First-principles data

compound; symmetry; system; method; remark; result; measured
tetragonal La3YSc4Sb4; I4mm, #107; -; LDA; doubtful: it includes the strain energy of another functional's geometry; mixing energy relative to YScSb and LaScSb in the P4/nmm structure 14.81 meV atom⁻¹; -
Cu2HgSnS4; I-42m; +2% uniaxial strain along [110]; N12; -; "total energy per atom referenced to zero strain 1.806 meV atom⁻¹; σ (uniaxial, tension positive) 1.506 GPa"; -
tetragonal Zr2N; I4_1/amd, #141; +4.5% biaxial strain in the (001) plane; HSE06; without LO-TO splitting; ω_max(Γ) 561 cm⁻¹; -
tetragonal HfNi2Cu; I-4m2, #119; -; SevenNet-l3i5 (machine-learned potential); -; "c44 61.64 GPa; Poisson's ratio νH in the Hill approximation 0.379; speed of sound (longitudinal, polycrystalline) 4.663 km s⁻¹; S-wave velocity of the polycrystalline material 2.059 km s⁻¹; Debye temperature (elastic) 291.0 K"; -
rhombohedral Pd3SnSe5; R3, #146; -; PBEsol; -; formation enthalpy -0.34 eV/atom; -
Ga6AlP5As2; R3m; on the lattice of In6AlP5As2; HSE12; -; calculated band gap Eg 0.90 eV; -
trigonal ZrTiRuN3; P312, #149; -; PBEsol; doubtful; "300 K lattice-scattering resistivity in the basal plane 135.0 uOhm cm; c-axis ρe-ph at 300 K 152.5 uOhm cm; electron-phonon coupling strength λ 1.379; average distance an electron travels between collisions at 300 K 1.284 nm"; -
rhombohedral Mn2GaB6; R-3m, #166; -; HSE06; -; min. optical phonon freq. at Γ (imag. as negative) 135.5 cm⁻¹; -
rhombohedral BeZn4S4Se; R3m, #160; -; r2SCAN+D4; -; calculated minimum direct band gap 2.465 eV; -
tetragonal ordered InP0.8Sb0.2; I-4, #82; -; GFN1-xTB (tight binding); -; bulk modulus 63 GPa; -
kesterite-type MgCu2SnSe4; -; -; r²SCAN; -; min. optical phonon freq. at Γ (imag. as negative) 59.05 cm⁻¹; -
tetragonal NbRh2Zn; P4/mmm, #123; -; r²SCAN; -; "(ρλ)_ab 6.669 10⁻¹⁶ Ω m²; product of resistivity and electron mean free path along the c direction 6.964 10⁻¹⁶ Ω m²"; -
hexagonal SnHgSe2; P6_3mc, #186; -; LDA; -; average volume per atom 27.5 A^3/atom; -
Mg2AuNi; P4/mmm; -; r²SCAN; -; formation enthalpy -0.32 eV/atom; -
orthorhombic B4PN3; Imm2, #44; -; RPA@r2SCAN; doubtful: the cell and its end members may not have kept one structure; mixing energy relative to BN and BP in the Fmm2 structure 296.2 meV atom⁻¹; -
Pd3Zn; I4/mmm; -; optB88-vdW; without LO-TO splitting; ω_max(Γ) 214 cm⁻¹; -
ilmenite-type TiNiO3; -; -; r2SCAN+rVV10; not the ground state; highest spin moment of any atom 1.653 μ_B; ordered moment 2.3 μB (for Ni, neutron diffraction)
monoclinic ordered Cs0.2Rb0.8F; C2/m, #12; -; PET-MAD-S 1.6+D3(BJ) (machine-learned potential); -; formation enthalpy -2.94 eV/atom; -
orthorhombic Na2CaCl4; Cmmm, #65; -; LDA; -; formation enthalpy -2.48 eV/atom; -
orthorhombic Ba2Cu3S5; Cmmm, #65; +3% biaxial strain in the (001) plane; optB86b-vdW; -; electronic density of states near the Fermi level (within about 0.2 eV) 0.396 states/eV per atom; -
orthorhombic K2LiBi; Cmcm, #63; -; SCAN; -; harmonic average of the effective mass of holes over crystal directions 1.423 m₀; -
monoclinic KH2N; P2_1/m, #11; -; HSE06; -; calculated band gap Eg 3.58 eV; -
Nb2V2Au3; P3m1; -; r²SCAN; "not the ground state; doubtful"; average volume per atom 17.1 A^3/atom; -
monoclinic ordered Zr0.25Ti0.75Si; Cm, #8; -1% uniaxial strain along [100]; r²SCAN; -; "lattice constant a 7.111 Å; unit-cell parameter b 7.308 Å; lattice constant c 5.087 Å; ρ_calc 4.656 g/cc; mean nearest-neighbour distance 2.492 Å; minimum first-shell distance around Zr 2.622 Å"; -
YPdAs; P63mc; -; r²SCAN; without LO-TO splitting; ω_max(Γ) 214 cm⁻¹; -
hexagonal ScNiSi; P-62m, #189; -; LDA; -; calculated band gap Eg 0.00 eV; -
triclinic Cu2ZnSnS3Se; P1, #1; +2% uniaxial strain along [010], other dimensions held; PET-OMAD-S+D3(BJ) (machine-learned potential); without LO-TO splitting; ω_max(Γ) 331 cm⁻¹; -
orthorhombic AlB4N5; Imm2, #44; -; PET-OMat-S (machine-learned potential); -; "min. optical phonon freq. at Γ (imag. as negative) 287.4 cm⁻¹; isotropic average of the lattice thermal conductivity tensor at 300 K 149.6 W/mK; isotropic average of the lattice thermal conductivity tensor at 300 K in the absence of isotopic disorder 167.8 W/mK"; -
orthorhombic CuC4N3; Ima2, #46; -; r2SCAN+D3(BJ); doubtful: it relaxed to a cell whose proportions differ from the given one's by over 8%; average electron effective mass 2.00 m₀; -
orthorhombic WTiO4; Imm2, #44; -; SCAN+rVV10; doubtful: it includes the strain energy of another functional's geometry; formation enthalpy -2.46 eV/atom; -
InSnSb; P63mc; -; WC; doubtful; electronic density of states near the Fermi level (within about 0.2 eV) 0.408 states/eV per atom; -
B3 BeS; -; -1% biaxial strain in the (110) plane; DSH; -; calculated band gap Eg 4.51 eV; unstrained BeS (F-43m): band gap 5.5 eV